{"formula": "MgCrV(PO₄)₂F₂", "sg": "P1", "xc": "HSE06", "calculated energy gap [eV]": 3.28}
{"formula": "Hf₃NbCo₈", "sg": "R3m", "xc": "r2SCAN", "remark": "metallic, and in good metals electrons carry most of the heat", "B/G ratio": 2.18, "longitudinal sound velocity v_L [km s⁻¹]": 5.21, "S-wave velocity V_S [km s⁻¹]": 2.78, "average elastic wave velocity v_m [km s⁻¹]": 3.10, "Debye temp. [K]": 388, "κ_ph,min [W m-1 K-1]": 1.1}